DFT results

Ga2AlB2P5 (R3m) / PET-OMAD-S (machine-learned potential) / minimum optical phonon frequency ω_min at the Γ point (imaginary modes negative) 59.49 cm^-1
Cs2RbLaF6 (Fm-3m) / SOGGA / minimum optical phonon frequency ω_min at the Γ point (imaginary modes negative) -89.49 cm^-1 / ε∞ (isotropic average) 2.207 / long-wavelength index of refraction (isotropic average) 1.486 / extraordinary minus ordinary refractive index 0.000
trigonal Ta3WTi2C6 (P-3m1) / hybrid DFT (HSE06) / minimum optical phonon frequency ω_min at the Γ point (imaginary modes negative) 78.10 cm^-1
Mg2Au3Ag4 (C2/m) / EAM (force field) / minimum optical phonon frequency ω_min at the Γ point (imaginary modes negative) 47.44 cm^-1
orthorhombic Li2CdGeSe2Te2 (Fmm2) / SevenNet-0 (machine-learned potential) / minimum optical phonon frequency ω_min at the Γ point (imaginary modes negative) 23.92 cm^-1
hexagonal Os2BC (P-6m2) / SevenNet-l3i5 (machine-learned potential) / minimum optical phonon frequency ω_min at the Γ point (imaginary modes negative) 34.48 cm^-1
orthorhombic CuInSnSe4 (Imma) / MACE-MPA-0 (machine-learned potential) / minimum optical phonon frequency ω_min at the Γ point (imaginary modes negative) 30.22 cm^-1
PbGe2SeTe2 (Immm) / PET-OMat-S (machine-learned potential) / minimum optical phonon frequency ω_min at the Γ point (imaginary modes negative) -92.41 cm^-1
rhombohedral YZn2SbO6 (R3) / DFT-PBEsol / minimum optical phonon frequency ω_min at the Γ point (imaginary modes negative) 89.93 cm^-1 / ε∞ (isotropic average) 4.445 / long-wavelength index of refraction (isotropic average) 2.108 / extraordinary minus ordinary refractive index -0.036
hexagonal LaAuPb (P6_3mc), [1-100]–[0001] shear strain: +2.25% / DFT-PBEsol / minimum optical phonon frequency ω_min at the Γ point (imaginary modes negative) 54.93 cm^-1
ZrNiCuIn (F-43m) / PET-OMat-S (machine-learned potential) / minimum optical phonon frequency ω_min at the Γ point (imaginary modes negative) 121.5 cm^-1
trigonal Ag2ClI (P3m1) / DFT-PBEsol / minimum optical phonon frequency ω_min at the Γ point (imaginary modes negative) 17.15 cm^-1